Calculated properties

Task: estimate the DD-PBE0 on HSE06 geometries result for C on O's site next to Cl on O's site in monoclinic ZrO2 (space group P21/c) (charge -2, spin 1/2, on the O site with 4 Zr at a mean 2.21 Å and the O site with 3 Zr at a mean 2.09 Å, about C1 symmetry, nucleus: Zr with 7 O at 2.06 to 2.29 Å, 5.55 Å from the atom with the most spin) (remark: hardly checked against measurements for such a metal; much of the isotropic part may be the PAW potential's error; the isotropic part is numerically unsure by about 3 MHz; the orbital term is left out, and may be large; the isotropic part lacks core polarization).
Answer: isotropic ⁹¹Zr hyperfine coupling a -5.66 MHz

Q: What does HSE06 give for the Y–C complex (YHf–CO) in HfZrO4 (space group Pc) (polar orthorhombic phase, Hf and Zr in alternate (001) planes, charge 0, spin 1/2, on the O site with 2 Hf and 2 Zr at a mean 2.19 Å, about C1 symmetry, nucleus: Zr with 7 O at 1.99 to 2.28 Å, 4.54 Å from the atom with the most spin) (remark: this charge is never the stable one; the isotropic part is numerically unsure by about 3 MHz; the isotropic part lacks core polarization)?
A: The isotropic ⁹¹Zr hyperfine coupling a is -5.76 MHz.

Task: estimate the PBEsol on HSE06 geometries result for the P–N complex (PSi–NO) in zircon-type ZrSiO4 (charge +1, spin 1/2, about Cs symmetry, nucleus: Zr with 7 O at 2.12 to 2.42 Å and 1 N at 2.33 Å, 2.33 Å from the atom with the most spin) (remark: the isotropic part is numerically unsure by about 3 MHz; the isotropic part lacks core polarization).
Answer: isotropic ⁹¹Zr hyperfine coupling a 6.59 MHz